ordered Mg0.25Cd0.25Hg0.5Se in I-42m
functional: r²SCAN
lattice constant a: 6.129 Å
lattice constant c: 12.14 Å

Ti3Cu intermetallic in P4/mmm, (110) facet, 4.0 Å thick
functional: HSE06
remark: doubtful: it includes the strain energy of another functional's geometry
surface energy: 1.87 J/m²